| crystal | space group | case | theory | remark | electron band mass [m₀] |
|---|---|---|---|---|---|
| Cd3 Hg2 S5 | Imm2, No. 44 | - | GGA-PBEsol | doubtful: the gap is so narrow that the bands may be inverted | 0.04 |
| K4Li2AlGaP4 | I222 | - | LDA | - | 0.70 |
| C2 N2 Ni1 S1 Se1 | Cm, No. 8 | - | BEEF-vdW | doubtful | 1.59 |
| Al1 B1 In1 P3 | P3m1, No. 156 | - | r²SCAN+D4 | - | 0.22 |
| Al3 Bi4 Ga1 O12 | P2, No. 3 | - | r²SCAN | - | 0.38 |
| Be1 Ge1 In2 N4 | I-42m, No. 121 | - | AM05 | - | 0.13 |
| Ag1 Cu3 S8 Si2 Zn2 | C2, No. 5 | - | r²SCAN | - | 0.24 |
| Cd1 H3 I3 S1 | P1, No. 1 | 2D sheet, 2 layers | GAM | - | 0.40 |
| SnTeS4 | Pmn21 | sheet, 3 layers | HSE06+D3(BJ) | doubtful | 0.42 |
| Ca1 O4 Y2 | Cmcm, No. 63 | - | GGA-PBEsol | - | 0.81 |
| Ge2 Mg1 O12 Si2 Zn3 | P1, No. 1 | - | revTPSS | - | 0.35 |
| Ba1 H10 Rh2 Sr3 | Pmm2, No. 25 | - | r²SCAN | - | 1.05 |